{"formula": "Ga4As2PBi", "sg": "#111", "xc": "HSEsol", "energy of mixing from Ga4As3Bi and Ga4P3Bi in the P-43m structure [meV/atom]": 2.700}
{"formula": "Ga4AsP2Bi", "sg": "#111", "xc": "DFT-r2SCAN", "energy of mixing from Ga4As3Bi and Ga4P3Bi in the P-43m structure [meV/atom]": 3.134}